Calculated properties

When trigonal BaHfSb2O8 (P-3m1) is calculated with DFT-PBEsol, the volume is 18 Å^3/atom.
When SnGeSi2O8 (Cmm2) is calculated with SCAN, the calculated smallest direct gap is 3.070 eV.
When orthorhombic Y2ScInN4 (Cmmm) is calculated with DFT-r2SCAN, the distance from yttrium to the furthest atom in its first coordination sphere is 2.381 Å.
When tetragonal AuCu6Zn (P4/mmm) is calculated with DFT-PBEsol, the calculated energy band gap is 0.0 eV.
We ran HSEsol on NbP2 (C2/m) (+0.5% biaxial strain in the (001) plane) (remark: doubtful: the cell isn't fully relaxed) and found that its E_strain is 1.031 meV/atom and its direction-averaged in-plane stress σ_ip (positive for tension) is 2.016 GPa.
We ran OFR2 on monoclinic NaC2O2 (C2/m) and found that its formation enthalpy is -1.0 eV/atom.
We ran vdW-DF-cx on zircon-type YVO4 (sheared by +4.5% between the [001] and [100] axes) and found that its E_strain is 4.060 meV/atom and its tangential stress is 2.016 GPa.
When rocksalt BaO (Fm-3m) is calculated with DFT-r2SCAN, the ρ is 5.981 g/cc, the mean nearest-neighbor separation is 2.771 Å, the lattice constant a is 5.543 Å and the minimum nearest-neighbour distance for Ba is 2.771 Å. Experimentally, it has a density of 5.992 g/cm³ (rock salt, 298 K, X-ray density) and a = 5.539 Å (NaCl type, 298 K).
We ran DFT-PBEsol on rhombohedral Ag2PbGeCl6 (R3) and found that its Voigt–Reuss–Hill shear modulus is 3.96 GPa, its Young's modulus E in the Hill approximation is 11.25 GPa, its elastic stiffness c11 is 30.34 GPa, its elastic stiffness c12 is 24.60 GPa and its elastic stiffness c13 is 19.45 GPa.
We ran PET-OMAD-S (machine-learned potential) on orthorhombic Zr4AgAl3 (Pmmm) and found that its lowest zone-centre optic mode frequency (negative when imaginary) is 85.38 cm^-1.
We ran DFT-HSE06 on monoclinic LaMoO4 (C2/c) and found that its formation enthalpy is -2.7 eV/atom.
When tetragonal CoNiAg (I4mm) is calculated with MACE-MPA-0 (machine-learned potential), the lowest zone-centre optic mode frequency (negative when imaginary) is 101.0 cm^-1.
We ran DFT-r2SCAN on orthorhombic RbKNaTiOF5 (Imm2) and found that its static dielectric constant ε_0 is 8.
When orthorhombic TaTi3C4 (Cmmm) is calculated with GFN1-xTB (tight binding), the volume is 9 Å^3/atom.
We ran DFT-r2SCAN on monoclinic ordered InSb0.6As0.4 (C2) (remark: without LO-TO splitting) and found that its highest Γ-point phonon frequency is 209 cm^-1.
When monoclinic ZnIn2GeN4 (Pm) is calculated with DFT-HSE06, the calculated smallest direct gap is 0.964 eV.
When monoclinic Sr3Ca3GeO8 (C2/m) (-3% (001) biaxial strain) is calculated with DFT-PBEsol (remark: without LO-TO splitting), the highest Γ-point phonon frequency is 580 cm^-1.
We ran PET-MAD-S 1.6 (machine-learned potential) on Mg3V2O8 (Cmce) (+1.2% uniaxial strain along [001]) and found that its volume is 11 Å^3/atom.
We ran DFT-HSE06 on NiCuTe (P4/nmm) and found that its elastic stiffness c33 is 176.3 GPa, its elastic stiffness c44 is 35.96 GPa, its VRH Poisson's ratio is 0.338, its longitudinal wave speed c_L in a polycrystal is 4.162 km/s, its aggregate shear-wave velocity V_S is 2.059 km/s and its θ_D from elastic constants is 273.2 K.
We ran GW (G0W0 from PBEsol) on trigonal Sc3GaAl2N6 (P3m1) (at the lattice parameters of In3GaAl2N6) and found that its calculated energy band gap is 3.9 eV.
We ran DFT-r2SCAN on monoclinic WAs2 (C2/m) (+1% (001) biaxial strain, out-of-plane dimension fixed) and found that its lowest zone-centre optic mode frequency (negative when imaginary) is 116.9 cm^-1.
When tetragonal LaCuTe2 (P-421m) is calculated with DFT-PBEsol, the volume is 31 Å^3/atom.
When rhombohedral SrTaN2 (R-3m) is calculated with DFT-PBEsol (remark: without LO-TO splitting), the highest Γ-point phonon frequency is 593 cm^-1.
When tetragonal ordered NaCl0.5I0.5 (I-42d) is calculated with mTASK, the electron effective mass m* is 0.46 mₑ.